Hf4ZrC5 (C2/m), (1 0 0) face, 4.7 Å film by r²SCAN (remark: doubtful: it includes the strain energy of another functional's geometry) => E_surf 4.38 J m-2
ScVAs2Br2 (Pm), sheet, 1 layer by PBE+D3(BJ) => calculated smallest direct gap 0.685 eV